{"compound": "Ca3In", "space_group": "#225", "system": "(001) biaxial strain, ε = -2%", "method": "MACE-MPA-0 (machine-learned potential)", "strain energy [meV atom⁻¹]": 1.629, "⟨σ_∥⟩ (tension positive) [GPa]": -0.384}